Calculated properties

zinc-blende GaAs (F-43m), Au on Ga's site, charge -2 by HSE06 (partly with r2SCAN force constants) + T-matrix (remark: not checked against measurements; the defect's scattering is probably a little low; a weak resonance can come from the cell's size; from a small supercell, whose images affect the defect strongly) → resonance frequency for phonon scattering 1.3 THz
clean (0001) surface of ruthenium, reaction Hf(NEtMe)4 → C12H31HfN4* + H* (by C-H scission; Hf(NEtMe)4 = tetrakis(ethylmethylamido)hafnium) at a full inhibitor layer of acetic acid (bound by AcOH → C2H3O2* + ½ H2; 7.6 per nm²), 1.57 nm² cell, gas at 10 Pa by transition-state theory on rev-vdW-DF2//r2SCAN+rVV10 (remark: not checked against measurements; from a constrained structure, not a true saddle; the inhibitors move aside, over an unknown barrier; with estimated vibrations) → kB T² d ln k/dT for the reaction from the adsorbed state at 250 °C 3.70 eV, log10 of the rate constant from the adsorbed state in s⁻¹ at 250 °C -25.9, base-10 logarithm of the reactive sticking coefficient, 250 °C -41.8
melt-quenched amorphous InGaZnO₄ (quench rate 3 K/ps), O atom (neighbours Ga at 1.94 Å (which has 5 O), In at 2.08 Å (5 O), In at 2.20 Å (6 O), In at 2.24 Å (6 O)), defect-free, quenched sample 4 by r2SCAN (remark: not checked against measurements; a learned potential made the glass) → initial-state O 1s core-level shift (CLS) from the mean O binding energy in the defect-free film 0.30 eV
Si(100)-(2×1), with one H on each dimer atom, reaction Hf(MeCp)2Me2 → Hf(MeCp)2Me* + Me* (opening one of the surface's Si-Si bonds; Hf(MeCp)2Me2 = dimethylbis(methylcyclopentadienyl)hafnium), 1.18 nm² cell, gas at 10 Pa by transition-state theory on ωB97M-V//r2SCAN+rVV10 (remark: r2SCAN+rVV10 missed its lab check on sticking probabilities; a lower path may exist; a structure isn't fully relaxed; crowded by its periodic images; with estimated vibrations) → log10 of the rate constant from the adsorbed state in s⁻¹ at 250 °C -7.9